(101) surface of α-cristobalite SiO$_2$ with 4.9 Q³ silanols per nm², reaction O-SiHMe2* + H2O → O-SiMe2(OH)* + H2 (co-reactant's ligand exchange; following O-H* + SiH2Me2 → O-SiHMe2* + H2; the grafted Si is bonded to one O of the surface), 1.63 nm² supercell by RPBE//r2SCAN+rVV10 (remark: r2SCAN+rVV10 missed its lab check on barriers) => transition-state energy above the adsorbed reactants 1.63 eV, energy of the transition state with respect to the infinitely separated reactants 1.36 eV, E(TS) − E(adsorbed products) 2.43 eV